First-principles data

Compound  Method  Remark  pKa (25 °C)
acid dissociation equilibrium [CeCl(H2O)7]³⁺ ⇌ [CeCl(OH)(H2O)6]²⁺ + H⁺ in water  PBE0-D3(BJ)/SMD//B3LYP-D4 with 12 explicit outer waters  the same calculation in ωB97M-V/SMD missed its lab check; the method's mean absolute error on like measurements is 2.2 log units  -0.3